Computed values

At the r²SCAN level, BeZn2STe2 (Imm2) shows a cell length a of 4.027 Å, a length of lattice vector b of 4.060 Å, a c of 17.18 Å, a density of 5.049 g/cm3, a mean nearest-neighbour distance of 2.428 Å and an average distance from Te to its 4 nearest neighbors of 2.561 Å.